First-principles data

crystal, space group, case, functional, remark, result
aqueous-phase Si–C bond cleavage by H2O in Si(CH2SiH3)2F-CH2SiH3 (SiC or SiCO cluster model), -, "pure water, 3 explicit water molecules added, via the associative pathway", ωB97M-V/SMD//B3LYP-D4, this method missed its lab check, gas-phase electronic contribution to ΔG‡ at 25 °C 156.1 kJ mol⁻¹; implicit solvation term in ΔG‡ (25 °C) -18.5 kJ mol⁻¹; ZPE contribution to ΔG‡ at 25 °C -3.2 kJ mol⁻¹; thermal enthalpy contribution to the Gibbs free energy of activation at 25 °C -1.2 kJ mol⁻¹; -TΔS term in the Gibbs free energy barrier at 25 °C 48.3 kJ mol⁻¹
single K atom on freestanding pristine monolayer 1T-PtSe2, -, -, r2SCAN+rVV10, this method missed its lab check, "−ΔE_ads at the most stable site, relative to the free atom 2.03 eV; E_f at the lowest-energy site (μ_K = bulk K) -1.11 eV"
AlMe2Cl adsorbed on bare amorphous Al2O3, -, "coverage 0.90 per nm², reacted: split into AlC2H6 (on Al and O) and Cl (on Al), 1 Al-Cl bond opened", ωB97M-V//r2SCAN+rVV10, "not checked against measurements; one small patch, and a learned potential made the glass; counts from the monomer, though the vapour can be largely dimers; other products may be lower", "reactive chemisorption energy, gas-phase reference (negative = exothermic) -3.24 eV"
"OH/H-terminated Si(100)-(2×1) (one of each per dimer, all OH on the same side of the dimer row)", -, "Hf atom (bonded to 4 I, and to O of the surface) of intact adsorbed HfI4, coverage = 0.85/nm2", r2SCAN+rVV10, -, shortest Hf–I bond 2.68 angstrom; max. Hf-I bond distance 2.81 angstrom; length of the Hf-O bond to the substrate 2.17 angstrom; height z (z = 0 at the top heavy atom of the adsorbate-free surface) 1.9 angstrom
YAl3N4, Cm, "substitutional boron impurity at the aluminum site, ordered alloy, Wyckoff position 2a, coordinated by 4 N at an average distance of 1.92 Å", DD-RSH-CAM, this charge state isn't settled, B–N nearest-neighbour bond length for charge 0 1.46 angstrom; magnitude of the B displacement from its lattice site for defect charge 0 0.75 angstrom; B–N nearest-neighbour bond length for charge -1 1.46 angstrom; magnitude of the B displacement from its lattice site for defect charge -1 0.89 angstrom
clean W(110), -, "C atom (in CO; bonded to O, and to 3 W of the surface) of reacted Mo(CO)6 (split into C5MoO5 (on W) and CO (on W)), coverage = 0.88/nm2", r2SCAN ΔSCF on r2SCAN+rVV10 geometries, not checked against measurements; other products may be lower, "C 1s core-level shift (work function of the adsorbate-free surface added) with respect to C bound to O and Mo in gaseous molybdenum hexacarbonyl -3.22 eV; initial-state part of the C 1s shift (relative to C bonded to O and Mo in gaseous hexacarbonylmolybdenum, after adding the adsorbate-free surface's work function) -0.30 eV; final-state (screening) part of the C 1s shift (relative to C bonded to O and Mo in gaseous hexacarbonylmolybdenum, after adding the adsorbate-free surface's work function) -2.92 eV"
Ti in place of one Mo atom 4.6 Å below the Mo(100) surface, -, -, BEEF-vdW on rescaled rev-vdW-DF2 geometries, the same calculation in rev-vdW-DF2 missed its lab check on pure metals, Ti-for-Mo substitution energy vs. solid titanium and molybdenum -0.54 eV
Ge, Fd-3m, "perfect 60° dislocation, Burgers vector 1/2⟨110⟩, line along ⟨110⟩, glide plane (111), core structure: glide set, with a 5/7 ring and a single period, dipole array with cores 20 Å apart", r2SCAN, not checked against measurements, "lowest Voronoi volume change per atom with respect to the bulk, dislocation core -7.7 %; max. ΔV/V_bulk of the atomic Voronoi cells at the core 13.7 %"
"NH2/NH-terminated β-Si3N4(0001) (6.0 NH2 nm⁻², 6.0 NH nm⁻²)", -, "band of the bend of NH bonded to two Si (the 3rd highest in wavenumber of 3 such; one mode per cell) at the reacting site after the step N-H* + SiMe3Cl → N-SiMe2Cl* + CH4, simulation cell of 1.5 nm²", r2SCAN+rVV10, such values missed their lab check in r2SCAN+rVV10; the product may have lower forms, harmonic frequency ω 904 cm^-1; ω_harm (D in place of H) 649 cm^-1
interstitial N at the coincidence interface of Si-terminated NiSi2(111) with Ti-terminated TiN(111), -, "areal solute density 1/0.88 nm⁻², commensurate 7:12 surface cells, θ = 10.9°, ε(TiN) = -2.8%, -2.8%", r2SCAN, "this method missed its lab check; an idealized interface, with no sites tried inside the TiN; the conductor would break within itself first", "Rice-Wang change in work of separation per solute atom, solute on the TiN fracture surface (negative if embrittling) -1.76 eV; change in Griffith work of interfacial separation due to the solute, per unit area, solute on the TiN free surface after cleavage -0.32 J/m^2"
RuCl + H channel of gas-phase RuHCl dissociation, -, -, B2GP-PLYP-D3(BJ)//ωB97X-D3(BJ), not checked against measurements; a ground state's spin is unsure, energy required to break the bond at T = 0 K 2.29 eV
a-SiO2 slab with 4.1 surface OH per nm², -, "reaction O-H* + Ru(tmm)(CO)3 → O-Ru(CO)3(tmm·H)* (Ru(tmm)(CO)3 = tricarbonyl(trimethylenemethane)ruthenium) at a full inhibitor layer of (3-aminopropyl)triethoxysilane (bound by APTES + H* → SiC7H18NO2* + C2H6O; 1.4 per nm²), in-plane cell area 1.45 nm², pressure of the gas 10 Pa", transition-state theory on rev-vdW-DF2//r2SCAN+rVV10, "not checked against measurements; an unconfirmed saddle; one patch of a glass that a learned potential made; the product can fall back, so it assumes a further step that takes 1 s; the slab has a lower form; with estimated vibrations", "log10 of the net turnover frequency in s⁻¹ at 150 °C, neglecting competing reactions -21.9; log10 of the net turnover frequency in s⁻¹ at 250 °C, neglecting competing reactions -20.4; log10 of the net turnover frequency in s⁻¹ at 350 °C, neglecting competing reactions -19.4"
amorphous Ga-Zn oxide (Ga:Zn = 1:2), -, "Zn atom (neighbours O at 1.90, 1.98 and 2.10 Å; H at 1.68 Å; nearest metal Zn at 2.78 Å; 1.68 Å from the defect) at an O vacancy holding one H (charge 0; as H on metal; the missing O was bonded to 1 Ga and 3 Zn; nearest metals Ga at 2.0 Å, Zn at 2.0 Å, Zn at 2.3 Å, Zn at 2.6 Å and Ga at 3.5 Å)", r2SCAN, not checked against measurements; a learned potential made the glass; the isotropic part lacks core polarization; this form is never the stable one in HSE06, ⁶⁷Zn isotropic hyperfine parameter A_iso 16.7 MHz; smallest-magnitude principal value of the ⁶⁷Zn hyperfine tensor 15.2 MHz; principal value of A(⁶⁷Zn) with the second-largest magnitude 15.6 MHz; ⁶⁷Zn hyperfine principal value (largest in magnitude) 19.3 MHz
a free-standing (110) film of 6 cation layers cut from tetragonal (P42/nmc) HfO2, -, "indexed on a 3.6 × 3.6 × 5.2 Å cell, with 3 H2O taken up on each face per 26 Å² cell", r2SCAN+rVV10, not checked against measurements, average cation Bader charge in cation layer 1 from the surface (averaged over both surfaces) 2.70 e; average cation Bader charge in cation layer 2 from the surface (averaged over both surfaces) 2.66 e; average cation Bader charge in cation layer 3 from the surface (averaged over both surfaces) 2.67 e
hexagonal La2O3, P-3m1, "vacancy of O next to interstitial H, charge -2, spin 3/2, on the O site with 4 La at a mean 2.39 Å, about C3v symmetry, nucleus: O with 4 La at 2.34 to 2.44 Å, 4.62 Å from the atom with the most spin, mean of 3 alike", HSE06, the ground state is unsure, ¹⁷O isotropic hyperfine coupling constant -0.56 MHz; ¹⁷O dipolar hyperfine coupling T (A∥ = a_iso + 2T) -0.59 MHz; eQV_zz/h at the ¹⁷O nucleus -0.63 MHz; electric field gradient asymmetry parameter 0.79; spin-up minus spin-down electron count in the atom's Voronoi cell 0.030 electrons; net p-electron spin within the atom's projector augmented-wave sphere 0.008 electrons
the gas-phase dissociative ionization e⁻ + ScH2(NH2) → ScH(NH2) + H⁺ + 2 e⁻, -, -, r2SCAN-D4//ωB97X-D3(BJ), not checked against measurements, reaction threshold energy from thermochemistry at 0 K 16.67 eV
clean Ru(0001), -, "ordered monolayer of the amine C4H11N (R-NH2 → RNH2*, R = butyl), packing density 5.29 molecules/nm², 1 per supercell", rev-vdW-DF2, this kind of calculation missed its lab check, "film thickness from the topmost atom of the uncoated substrate to the topmost atom of the monolayer, ignoring hydrogen 7.2 angstrom"
"InGaZnO4 (amorphous, low density, 5.53 g/cm³)", -, "O atom (bonded to 2 In and 1 Zn; 2.02 Å from the defect) at an O vacancy (charge 0; the missing O was bonded to 3 In and 1 Zn; nearest metals In at 1.7 Å, Zn at 2.0 Å, In at 2.5 Å, In at 2.9 Å and In at 2.9 Å)", r2SCAN, not checked against measurements; a learned potential made the glass; with the core hole its sign may differ, "O 1s BE shift (initial state only) vs. mean O BE of the defect-free film -0.53 eV; O 1s BE shift (initial state only, same atom, defective minus pristine) -0.32 eV"
amorphous SiOCN containing 11 atomic percent hydrogen (modeled as Si40O40N18C10H14), -, "reaction Si-N + HF → Si-F + H-N of one molecule with one Si-N bond, at one 1.72 Å bond picked as typical, with the attacked Si bonded to 2 O and 2 N, and the leaving N to 3 Si at angles of 122° and 127° to the bond, with the molecule beside it, before it reacts", r2SCAN+rVV10, the glass is a bond-switching model, net atomic charge on the attacked Si (Bader) 3.18 e; Bader charge on the leaving N atom -2.30 e; atoms-in-molecules (AIM) net charge of the molecule's fluorine -0.80 e; atoms-in-molecules (AIM) net charge of the transferred hydrogen 0.76 e
Sc3OsC4, Immm, "structure optimized with r2SCAN, axes chosen so that c > b > a", r2SCAN + SOC + Boltzmann transport with a constant mean free path, not checked against measurements, "transverse ordinary magnetoresistance Δρ/ρ_0 (three-axis mean, B × mean free path = 100 T·nm) 0.70 %; transverse ordinary magnetoresistance Δρ/ρ_0 (three-axis mean, B × mean free path = 1000 T·nm) 35 %; relative resistivity change from orbital motion in a longitudinal magnetic field, averaged over three axes at Bℓ = 100 T nm 0.26 %; relative resistivity change from orbital motion in a longitudinal magnetic field, averaged over three axes at Bℓ = 1000 T nm 7.4 %"
gas-phase reaction HfBr4 + NH3 → HfBr3(NH2) + HBr, -, -, PBE0-D3(BJ), -, "imaginary frequency of the transition state (absolute value) 148 cm^-1; d_TS(N-H), breaking bond 1.592 angstrom; d_TS(Hf-Br), breaking bond 3.496 angstrom; transition-state Br-H bond length (bond being formed) 1.531 angstrom; transition-state Hf-N bond length (bond being formed) 2.051 angstrom"
substitutional Si on the Ti site in the TiN(001)/m-HfO2(010)/TiN(001) metal–insulator–metal stack, -, "electrode surface layer at interface 1, local coordination 5×N + 1×O, areal concentration 9.4×10¹³ cm⁻²", LAK, one site in one model; only its sign was checked against measurements, ΔSBH for electrons (positive = increase in effective work function) -0.09 eV
3C-silicon carbide, -, "substitutional magnesium impurity at the silicon site, q = -2, no scattering by free electrons or holes", PBEsol (partly with r2SCAN force constants) + T-matrix and Boltzmann transport, the same calculation in r2SCAN missed its lab check on dopants that give free carriers; the defect's scattering is probably a little low; may not be converged in the phonon mesh, "κ_ph (T = 300 K, n_def = 1 × 10¹⁷ cm⁻³) 482 W/m·K; 300 K lattice thermal conductivity at a defect density of 1E18 cm-3 478 W/m·K; lattice thermal conductivity (LTC) with 1 × 10^19 defects/cm^3 at T = 300 K 444 W/m·K; lattice heat conductivity for 1 × 10²⁰ defects per cubic centimetre at 300 K 318 W/m·K; k_L (300 K, defect conc. 1e21 cm⁻³) 164 W/m·K"
gas-phase ion-pair formation e⁻ + c-C4F6 → C4F5⁺ (SMILES F[C]1C(F)=C(F)C1(F)F) + F⁻ + e⁻, -, parent molecule: hexafluorocyclobutene, PBE0-D3(BJ)//ωB97X-D3(BJ), not checked against measurements, reaction threshold energy from thermochemistry at 0 K 9.68 eV